Task: estimate the a collision-limit estimate on r²SCAN-D4//PBE0-D3(BJ) result for the gas-phase reaction AlF(OH)2 → Al(OH)2 + F (remark: not checked against measurements).
Answer: upper-bound log10 k(p→∞) at 200 °C, with k in s⁻¹ -53.5, upper-bound log10 k(p→∞) at 300 °C, with k in s⁻¹ -41.2 and upper-bound log10 k(p→∞) at 400 °C, with k in s⁻¹ -32.6

Q: What does ωB97X-D3(BJ) give for the gas-phase oxidative-addition pathway from Ru(C6H6) + H2O to RuH(C6H6)(OH)?
A: The q_Hirshfeld(Ru) in the product is 0.34 e.

Q: What does DD-r²SCAN give for rhenium replacing silicon (ReSi) in alpha-quartz SiO2 (total magnetization (μB): 1 for q = 0, 2 for q = -1, metastable minimum for q = -1)?
A: The (−1/0) charge transition level above the VBM is 7.35 eV and the (−1/0) charge transition level below the CBM is 3.23 eV.

Q: What does DFT (r2SCAN) give for niobium replacing carbon (NbC) in 4H-SiC (P63mc) (4H, Nb_C(k), q = +1, Nb atom relaxed off-site)?
A: The smallest eigenvalue of the on-site force-constant matrix of Nb is 19.5 eV/Å², the on-site IFC of Nb (intermediate axis) is 30.4 eV/Å² and the on-site force constant of Nb along the stiffest direction is 38.0 eV/Å².

Task: estimate the ωB97M-V//ωB97X-D3(BJ) result for the protonolysis reaction TaI5(g) + CH3OH(g) → Ta(CH3O)I4(g) + HI(g) (remark: this method missed its lab check on activation energies).
Answer: enthalpy of activation at 298 K (singlet pathway, from separated reactants) -9.1 kJ mol⁻¹

Q: What does DD-r²SCAN give for carbon replacing oxygen neighboring magnesium replacing hafnium (CO–MgHf) in ferroelectric orthorhombic HfO2 (most stable geometry for each charge state) (remark: not checked against measurements)?
A: The charge-state +4 relaxation volume, Fermi level pinned to the valence band edge is 5.9 Å³, the V_rel (q = +4, EF = CBM) is 13.1 Å³, the linear strain dependence of the formation energy under in-plane biaxial tension on (001), defect charge +4, Fermi level pinned at the valence band edge is -171 meV/% and the formation energy change per unit tensile strain under [100] uniaxial stress, q = +4, EF at the valence band maximum is -108 meV/%.

Task: estimate the harmonic transition-state theory on rev-vdW-DF2 result for MoO2Br2* → MoO2Br* + Br* on Mo(110) (remark: this method missed its lab check on barriers; it probably has a faster way to split).
Answer: log10 k_fwd (s⁻¹) at 200 °C 9.7, log10 k_fwd (s⁻¹) at 300 °C 10.1, log10 k_fwd (s⁻¹) at 400 °C 10.5, log10 of the reverse rate constant in s⁻¹ at 300 °C, per site at unit coverages 8.3 and log10 of the reactive sticking coefficient at 300 °C 0.0

Task: estimate the harmonic transition-state theory on RPBE//rev-vdW-DF2 result for the surface reaction CNH2* → CNH* + H* on the Si-terminated MnP-type RhSi(011) surface (axes b < a < c).
Answer: log10 k_fwd (s⁻¹) at 200 °C 2.6, log10 k_fwd (s⁻¹) at 300 °C 4.4, log10 k_fwd (s⁻¹) at 400 °C 5.7 and log10 of the reverse rate constant in s⁻¹ at 300 °C, per site at unit coverages 3.9

Q: What does DFT (PBEsol) give for wurtzite BeO with Mg on 25% of the cation sites (stress-free, one quasi-random Be36Mg12O48 cell) (remark: not checked against measurements)?
A: The kt2 (electromechanical coupling) is 6.5 %.

Q: What does DFT (r2SCAN) give for an O atom (bonded to 2 In and 1 Ga; 3.87 Å from the defect) at an O vacancy holding one H (charge +1; as H on metal; the missing O was bonded to 2 In and 2 Zn; nearest metals Zn at 1.8 Å, In at 2.2 Å, Zn at 2.6 Å, In at 3.1 Å and Ga at 3.1 Å) in non-crystalline In–Ga–Zn oxide with [In]:[Ga]:[Zn] = 3:1:1 (remark: not checked against measurements; a learned potential made the glass; without the cell's charged background, about 0.2 eV higher per unit of positive charge; with the core hole its sign may differ)?
A: The initial-state O 1s core-level shift (CLS) from the mean O binding energy in the defect-free film is 0.05 eV and the initial-state oxygen 1s core-electron binding energy minus that of the same atom without the defect is 0.25 eV.

Q: What does PBEsol ΔSCF on r²SCAN+rVV10 geometries give for a C atom (bonded to H, O and 2 C) of intact adsorbed AlMe2(OiPr) on Ru(0001)-(2×2) with 0.25 ML of O in hcp sites (coverage 0.99 × 10¹⁴ cm⁻²) (remark: not checked against measurements)?
A: The core-level C 1s binding-energy shift (relative to C bonded to H, O and 2 C in gaseous AlMe2(OiPr), after adding the adsorbate-free surface's work function) is -1.15 eV.

Task: estimate the rev-vdW-DF2 result for a single Cu_Si defect 4.4 Å beneath the Si-terminated t-MoSi2(112) surface (remark: this method missed its lab check on pure metals).
Answer: energy to replace one silicon atom with copper using the elemental solids as reservoirs 1.69 eV